vdW-DF2 predicts that HfZrNb2V4Ge4 (space group I4mm) (remark: doubtful: it includes the strain energy of another functional's geometry) has an E_f of -0.28 eV/atom.